{"formula": "5-cation-layer free-standing R3 HfO2(111) slab", "case": "indexed on a 5.1 × 5.1 × 5.1 Å cell, in-plane lattice relaxed, with areas as cut, bare, faces named by its polarization as cut", "xc": "PBEsol in Quantum ESPRESSO on r2SCAN+rVV10 geometries", "remark": "not checked against measurements; the film left that phase as it relaxed, and what it became depends on the search", "excess energy per surface area (mean of both faces, relative to the crystal) [J/m²]": 0.918}
{"formula": "a free-standing (011) film of 8 cation layers cut from polar orthorhombic (Pca21) ZrO2", "case": "polar axis c, with 3 × (O replaced by NH) on each face per 38 Å² cell", "xc": "HSE06 on r2SCAN+rVV10 geometries", "remark": "not checked against measurements; includes the effect of the field from its faces' net charge; it may have no barrier to the lower form; only metastable", "excess energy per surface area (mean of both faces, relative to the crystal and free NH3 and H2O at 0 K) [J/m²]": 2.771, "energy relative to the bulk monoclinic (P21/c) phase and free NH3 and H2O at 0 K [meV per cation]": 880.6}
{"formula": "freestanding (011)-oriented Hf0.5Zr0.5O2 thin film 3 cation layers thick, cut from the ferroelectric orthorhombic Pca2_1 phase", "case": "alternately stacked Hf and Zr planes, polar direction parallel to c, bare faces designated by the polarization of the bulk-truncated slab", "xc": "r2SCAN+rVV10", "remark": "not checked against measurements; the film left that phase as it relaxed, and what it became depends on the search", "excess energy per surface area (mean of both faces, relative to the crystal) [J/m²]": 1.734, "energy relative to the bulk monoclinic (P21/c) phase [meV per cation]": 1390.8, "vacuum level at the polarization's positive face minus that at its negative face [eV]": -1.42}